Calculated properties

gas-phase dissociative ionization e⁻ + TaMe → Ta⁺ + CH3 + 2 e⁻
functional: PBE0-D3(BJ)//ωB97X-D3(BJ)
remark: not checked against measurements; an atom's spin-orbit lowering may be too small
thermochemical threshold at 0 K: 9.93 eV

(2×1)-reconstructed Si(100) carrying one H on every dimer atom, etch step (*O)(*Si)(*SiH)SiF + HF(g) → (*O)(*SiH)SiF2 + *SiH (HF breaking the Si-Si back bond; O inserted in one of its back bonds), surface area of 1.18 nm² per cell
functional: ωB97M-V//r²SCAN+rVV10
remark: r2SCAN+rVV10 missed its lab check on barriers
activation barrier relative to the adsorbed state: 1.79 eV
transition-state energy vs. reactants at infinite separation: 1.40 eV
reverse barrier: 2.98 eV

Mo(CO)2* → Mo(CO)* + CO* on Mo(321) precovered with 10.8 N atoms/nm², in-plane cell area 1.11 nm²
functional: harmonic transition-state theory on optB88-vdW//rev-vdW-DF2
remark: the same calculation in rev-vdW-DF2 missed its lab check on clean surfaces' barriers; the surface itself rearranges; the layer rearranges into a higher form than its reference, and a lower one may exist; the layer has a lower arrangement that the search missed; the search may have missed a lower arrangement of the layer; only an estimate, as no saddle converged
base-10 logarithm of the forward reaction rate constant in s⁻¹ at 200 °C: 4.6
base-10 logarithm of the forward reaction rate constant in s⁻¹ at 300 °C: 5.9
base-10 logarithm of the forward reaction rate constant in s⁻¹ at 400 °C: 6.9

HfO2/SiO2 on Si(001), Si atom (bonded to 1 H at 1.47 Å, 2 O at 1.62 to 1.63 Å and 1 Si at 2.39 Å; bonded to the added H; 0.1 Å into the amorphous SiO2 from the Si/SiO2 interface at the channel's upper face) at interstitial H (charge +1; 1.3 Å into the amorphous SiO2 from the Si/SiO2 interface at the channel's upper face) in a stack
functional: HSE06 ΔSCF
remark: atoms' shifts narrowly missed their lab check; one small model of the interface; the frozen core made Si's shifts 12% too large in test molecules
change in the same atom's Si 2p binding energy on introducing the defect: 0.56 eV